Calculated properties

Q: What does GFN1-xTB (tight binding) give for titanium dioxide(B) (C2/m, no. 12) (+3% (001) biaxial strain) (remark: doubtful)?
A: The hole mass (harmonic mean over directions) is 2.629 m_e.
In the lab, unstrained TiO2 (anatase, I41/amd) shows a hole mass of 0.8 m_e.

Task: estimate the DFT (PBEsol) result for tetragonal tungsten trioxide (P4/nmm, no. 129) (remark: doubtful).
Answer: hole mass (harmonic mean over directions) 1.659 m_e